transition-state theory on HSE06-D3(BJ)//r²SCAN+rVV10 predicts that the reaction Ru(PhEt)(Et-chd) → Ru(PhEt)* + Et-chd (Ru(PhEt)(Et-chd) = (1-ethyl-1,4-cyclohexadiene)(ethylbenzene)ruthenium) on non-crystalline SiO2 with an areal fluorine density of 4.1 atoms nm⁻² (1.45 nm² supercell, gas pressure 10 Pa) (remark: r2SCAN+rVV10 missed its lab check on sticking probabilities; a higher saddle may lie on the way; a lower path may exist; a structure isn't fully relaxed; an unconfirmed saddle; an upper limit; crowded by its periodic images; one patch of a glass that a learned potential made; the slab has a lower form) has a log10 of the site-normalised net rate (s⁻¹) at 150 °C, parallel reactions not considered of -26.3, a log10 of the site-normalised net rate (s⁻¹) at 250 °C, parallel reactions not considered of -20.2, a log10 of the site-normalised net rate (s⁻¹) at 350 °C, parallel reactions not considered of -16.1 and a log10 of the site-normalised net rate (s⁻¹) at 450 °C, parallel reactions not considered of -13.1.
RPBE//r²SCAN+rVV10 predicts that the reaction Ru(acac)2(CO)2 → C12H13O6Ru* + H* (by C-H scission; Ru(acac)2(CO)2 = bis(acetylacetonato)dicarbonylruthenium) on bare (111) face of copper (1.48 nm² surface unit cell) (remark: r2SCAN+rVV10 missed its lab check on barriers; the adsorbed molecule has a nearly broken bond) has a barrier height measured from the adsorbed state of 1.77 eV.
optB88-vdW//r²SCAN+rVV10 predicts that bis(acetylacetonato)dicarbonylruthenium adsorbed on a full inhibitor layer of butanethiol (bound by BuSH → C4H9S* + ½ H2; 5.7 per nm²) on bare Ru(0001) (1.57 nm² cell) (remark: not checked against measurements) has a molecular adsorption energy (negative if bound) of -0.82 eV.
r²SCAN+rVV10 gives H2O adsorbed on a full inhibitor layer of butylphosphonic acid (bound by BuPO3H2 + OH* → PC4H10O3* + H2O; 1.4 per nm²) on a-WO3 with 4.1 OH/nm² (W native oxide model) (1.46 nm² surface unit cell) (remark: this method missed its lab check on layers' densities and losses; one patch of a glass that a learned potential made) a molecular adsorption energy (negative if bound) of -0.65 eV.